With PET-OMAD-S (machine-learned potential), we obtain for CdSnAs2 (P-4m2) an average κ$_{L}$ at room temperature of 9.862 W/(m K), a 300 K lattice thermal conductivity (LTC) transverse to the c axis of 10.13 W/(m K), a c-axis lattice thermal conductivity at room temperature of 9.317 W/(m K) and a directionally averaged lattice thermal conductivity at room temperature without isotope scattering of 10.16 W/(m K). As measured, CdSnAs2 (I-42d) has a thermal conductivity of 4 W/(m K) (298 K). As measured, CdSnAs2 (chalcopyrite, I-42d) has a thermal conductivity of 4 W/(m K) (300 K).